crystal; symmetry; system; functional; frequency of the lowest Γ-point optical mode (negative values denote imaginary frequencies) [cm-1]
delta-AuSn; P63/mmc; -0.5% uniaxial strain along [0001]; DFT (PBEsol); 52.59